| crystal | symmetry | system | functional | remark | largest on-site spin moment [Bohr magnetons] |
|---|---|---|---|---|---|
| MnAlF5 | Cmcm | Ge substituting for Al, 1 in 6 | r2SCAN | - | 4.374 |
| CsMnInCl6 | P312 | (11-20) surface, 13.1 Å film | PBEsol | - | 4.426 |
| MnNi2S6 | C2/m, monoclinic | - | HISS | - | 3.468 |
| RbCeS2 | R-3m, rhombohedral | - | HSE06 | - | 0.983 |
| tetragonal WO3 | P4/ncc, tetragonal | Ce-for-W substitution (CeW), 25% Ce-doped | LDA+U | - | 0.000 |
| CoI2O6 | P21, monoclinic | (100) facet, d_slab = 10.8 Å | r2SCAN | - | 2.627 |
| Sr3CoPtO6 | R-3c, rhombohedral | Fe-for-Co substitution (FeCo), on 1 of 4 sublattice sites | SOGGA | doubtful: the run may have ended in a false, metastable or unconverged electronic or spin state | 3.755 |
| Sr2CaWN4 | Pmn21, orthorhombic | neutral N vacancy defect (VN) (site 1 of 3), 32 atoms/cell | HISS | doubtful: the result may have an error that comes from the set-up or the analysis | 0.033 |